Formula & Functional & Result \\
\hline
Cl/Si(111) & DFT (PBEsol) & grafting energy -0.599 eV per site \\
(2/3 ML As + 1/3 ML P)/Ge(111) under an applied strain of +2.5% & LDA & grafting energy 0.468 eV per site; ionisation potential 5.32 eV; electron affinity 5.32 eV \\